Task: estimate the LDA result for Mn2RhB2 (Cmmm, orthorhombic) (+3% shear strain between [010] and [001]).
Answer: calculated band gap 0.0 eV